Calculated properties

Hf3Ir2RhAl3 in P-62m, (10-10) surface, 6.2 Å film by HSE06 (remark: doubtful: it includes the strain energy of another functional's geometry) → surface energy γ 2.37 J m-2